| Crystal | Symmetry | Method | Calculated band gap Eg [eV] |
|---|---|---|---|
| Cu2CaSiS3Se | Cm | r²SCAN50 | 5.38 |